DFT results

With r²SCAN+rVV10, we obtain for BaNd4Se6 (space group Cmcm) an E$_{form}$ of -2.22 eV/atom.
With r2SCAN, we obtain for a La$_{3}$Pt$_{4}$Zn$_{4}$(011) slab (space group Immm, orthorhombic) (remark: on (011), next to La and Pt) a dissociation barrier of adsorbed H$_{2}$ (r2SCAN) of 0.18 eV, a r2SCAN E$_{act}$ for surface dissociation of H$_{2}$ (gas-phase initial state) of 0.09 eV, an E$_{FS}$(H$_{2}$ dissociation, adjacent fragments, r²SCAN) of -0.63 eV and a r²SCAN transition state energy for dissociative chemisorption of H$_{2}$ of 0.09 eV.
With r2SCAN, we obtain for a CdGa$_{2}$SnN$_{4}$(102) slab (space group I$\bar{4}$2m, tetragonal) a surface energy γ of 1.63 J m⁻².
Calculations on Ca$_{7}$Sn$_{16}$TcO$_{32}$ (space group Cm, monoclinic) with r2SCAN yield an E$_{form}$ of -1.97 eV/atom.
With r2SCAN, we obtain for Ni$_{7}$O$_{8}$ (space group Fm$\bar{3}$m, cubic) an incompressibility of 194 GPa.
Calculations on BaSn$_{3}$S$_{4}$ (space group Pm, monoclinic) with r²SCAN+rVV10 yield a crystallographic density D$_{x}$ of 4.89 g/cm³, an energy above the lowest-energy combination of other phases of 43 meV atom⁻¹ and a cohesive energy E$_{c}$ of 4.11 eV/atom.
Calculations on Ti$_{2}$InN MAX phase with r2SCAN yield a volume of 14.3 Å3/atom.
Calculations on La$_{2}$C$_{2}$S (space group C2/c, monoclinic) with r2SCAN yield an incompressibility of 81 GPa.
With r²SCAN+rVV10, we obtain for wurtzite InSb (space group P6$_{3}$mc, hexagonal) a calculated lowest direct bandgap of 0.13 eV. As measured, InSb (zincblende, F-43m) has a band gap of 0.17 eV (300 K).
Calculations on Li$_{2}$Ga$_{3}$SbO$_{8}$ (space group P4$_{3}$32, cubic) with DD-r²SCANH with spin-orbit coupling yield a calculated band gap of 6.55 eV.
Calculations on Y$_{4}$GeN$_{3}$ (space group P6$_{3}$/mmc, hexagonal) with r2SCAN yield a G of 91 GPa and an E-modulus of 222 GPa.
With r2SCAN, we obtain for interstitial Li in Zr2AlC MAX phase (space group P63/mmc) an interstitial lithium binding energy of 0.05 eV, an insertion voltage V$_{ins}$ (one Li atom added) of 0.05 V, a ΔV$_{rel}$(Li_i) of 7.0 Å^3 and a net cell magnetic moment change ΔM for one added Li atom of 0.00 Bohr magnetons.